{"formula": "Cr2AlC MAX phase", "sg": "P63/mmc", "case": "(10-12) surface, no spin", "xc": "DFT-LDA", "work function [eV]": 4.34}
{"formula": "Ag2CdSiTe4", "sg": "I-42m", "xc": "HSE06 hybrid DFT", "net magnetic moment [μB/atom]": 0.00}
{"formula": "Sb(TeO3)Cl", "sg": "Pnma", "case": "scheme: MBD-FI, parts: layers", "xc": "HSE06 without dispersion (on r2SCAN+D4's structures)", "exfoliation energy in HSE06 without a dispersion term [meV/Å²]": 11.5}
{"formula": "(001)-oriented Y10S19 surface", "sg": "P4_2/n", "xc": "the study of adsorption in HSE06 (starting from r2SCAN+rVV10's structures)", "adsorption energy of O by HSE06 [eV]": 1.09, "adsorption energy of S by HSE06 [eV]": 0.34, "adsorption energy of O less that of S by HSE06 [eV]": 0.75}